[HSE06] Ga5AlN2Sb4 (space group P3m1), same cell size and shape as Ga5AlN2As4: calculated energy band gap = 0.00 eV
[PET-OMat-S (machine-learned potential)] MnFeGe2 (manganese iron germanide) (space group P4/mmm), same cell size and shape as MnFeSi2: bulk modulus B_0 = 318 GPa